First-principles data

| compound | space group | case | theory | calculated band gap [eV] |
|---|---|---|---|---|
| Nb2GaC MAX phase | P63/mmc | on the lattice of Nb2AlC | DFT (PBE) | 0.0 |